{"compound": "HCOOH(ads) → COOH(ads) + H(ads) on Ru(0001) at a C2H5 precoverage of 4.9 nm⁻²", "system": "slab area 1.02 × 10⁻¹⁴ cm² per cell", "method": "rev-vdW-DF2", "remark": "not checked against measurements; the layer has a lower arrangement that the search missed; the search may have missed a lower arrangement of the layer", "reaction energy with each species adsorbed separately [eV]": -0.75}
{"compound": "hydroxylated monoclinic-phase HfO2(001) at 7.6 bridging OH per nm²", "system": "reaction O-H* + O-AlMe(OiPr)* → (O)2Al(OiPr)* + CH4 (later ligand exchange; following O-H* + AlMe2(OiPr) → O-AlMe(OiPr)* + CH4; the grafted Al is bonded to two O and one OH of the surface), simulation box cross-sectional area: 1.06 nm2", "method": "rev-vdW-DF2//r2SCAN+rVV10", "remark": "not checked against measurements", "energy of reaction including desorption of the gaseous product [eV]": 0.09, "E_adsorbed products − E_reactants, before desorption [eV]": -0.14, "desorption energy E_des of the gaseous product [eV]": 0.23}
{"compound": "the reaction MoOCl4* + SiI3* → MoOCl3* + SiClI3* on Mo/Si-terminated tetragonal MoSi2(110)", "method": "RPBE//rev-vdW-DF2", "remark": "this method puts whole depositions too far uphill", "reaction energy with each species adsorbed separately [eV]": -0.13}
{"compound": "surface reaction CF3C(O)CO_ads → CC(CF3)O_ads + O_ads on single-crystal Ir(100)", "method": "optB88-vdW//rev-vdW-DF2", "remark": "not checked against measurements", "reaction energy with each species adsorbed separately [eV]": 0.06}
{"compound": "HfSiO4 in non-crystalline form", "system": "reaction Si-O + NH3 → Si-NH2 + H-O of one molecule with one Si-O bond, one site selected for a low-lying product, d(Si–O) = 1.59 Å, ∠Si–O–Hf = 103°, attacked Si with 4 O neighbors, leaving O with 1 Si and 1 Hf", "method": "r2SCAN on r2SCAN+rVV10 geometries", "remark": "the same calculation in r2SCAN+rVV10 missed its lab check on reaction energies; a learned potential made the glass; other bonds change too; the search is unsure in glasses with a metal", "reaction energy ΔE referenced to the isolated molecule and the bare glass, negative if favorable [eV]": -0.35}
{"compound": "clean GaSb(110)", "system": "etch step (*Br)(*Sb)GaBr2 → the surface without it + GaBr3(g) (GaBr3 leaving; once the site has reacted with 3 Br2), periodic surface cell, 1.58 nm² in area", "method": "RPBE//r2SCAN+rVV10", "remark": "not checked against measurements; other bonds change too", "ΔE_rxn including desorption of the products [eV]": -0.53}
{"compound": "amorphous Si3N4 surface terminated with 4.3 NH2 and 4.3 NH per nm²", "system": "etch step (*N)3SiF + HF(g) → (*N)2SiF2 + *NH (HF breaking the Si-N back bond, with a neighbouring group of the surface as the proton's relay), 1.16 nm² slab cell, reaction at the Si with starting bonds of 1.60 Å to F and 1.73, 1.76 and 1.78 Å to N, of which the 1.78 Å one is cleaved", "method": "HSE06-D3(BJ)//r2SCAN+rVV10", "remark": "not checked against measurements; its edge-sharing tetrahedra may be unusually reactive; one patch of a glass that a learned potential made; one site of one small amorphous model; the surface is metastable, as it has a lower form", "product energy relative to the separated reactants [eV]": -1.93}
{"compound": "otherwise Cl-covered Si(001)-2×1", "system": "reaction I* + H* → HI(g) (recombinative desorption) at the two atoms of one dimer (Ge-I and Ge-H), 2.36 nm² cell", "method": "HSE06-D3(BJ)//r2SCAN+rVV10", "remark": "not checked against measurements", "energy of reaction including desorption of the gaseous product [eV]": 2.49, "E_adsorbed products − E_reactants, before desorption [eV]": 1.59, "desorption energy E_des of the gaseous product [eV]": 0.89}